## La2MgSnO6 (P21/c), holes
r²SCAN + SOC results
highest power factor over relaxation time (300 K): 9.9 ×10¹⁰ W/(m K² s)
highest power factor over relaxation time (600 K): 19 ×10¹⁰ W/(m K² s)
highest power factor over relaxation time (900 K): 23 ×10¹⁰ W/(m K² s)

## BFO (BiFeO3) (R-3c, #167)
r²SCAN + SOC results
orbital moments (spins along c, Fe): 0.018 μB
orbital moments (spins along a, Fe): 0.018 μB

## IrAgB (Fdd2), 193Ir Mössbauer spectrum
r2SCAN results
quadrupole splitting (Ir): 1.47 mm/s
field gradient Vzz (Ir): 9.50 ×10²¹ V/m²
field gradient's asymmetry (Ir): 0.14

## SrSe (100) [Fm-3m]/B4C (010) [Cm] junction
r²SCAN+rVV10 results
interface dipole: -2.00 eV